Simulation summary

crystal; space group; method; volume [Å³/atom]
tetragonal NdCdIn2; P4/mmm; DFT (r2SCAN); 25